amorphous-phase La₂Hf₂O₇, reaction La-O + HF → La-F + H-O of one molecule with one La-O bond, one scissile bond of 2.39 Å picked for a low-energy TS, attacked La centre bearing 8 O, departing O bearing 1 Hf and 2 La at 100° and 115° to the scissile bond by r2SCAN+rVV10 (remark: a learned potential made the glass; other bonds change too; the molecule falls apart with no barrier; the attacked bond doesn't fully break; the energy may include a settling of the glass) => zero-point energy correction to the reaction energy (relative to the free gas and the empty glass) 0.08 eV
α-cristobalite SiO₂(101) surface with a single-silanol density of 4.9 nm⁻², reaction O-Zr(NMe2)3* + OH → O-Zr(NMe2)2(NMeCH2)* + H2O (hydrogen abstraction by a radical; following O-H* + Zr(NMe2)4 → O-Zr(NMe2)3* + HNMe2; the grafted Zr is bonded to one O and one OH of the surface), periodic surface cell, 1.63 nm² by r2SCAN+rVV10 (remark: the starting surface has a lower form) => ΔE_ZPE of the overall reaction, from separated reactants to separated products -0.01 eV